Calculations on ordered CuIn2.5Ga0.5P2S2 (#121) with SOGGA11 yield an excess enthalpy over a mechanical mixture of P-4m2 CuIn3P2S2 and P-4m2 CuGa3P2S2 of -2.274 meV/atom.